First-principles data

With DFT-PBE, we obtain for trigonal YGa2N3 (P-3m1) an electron effective mass of 0.29 m₀.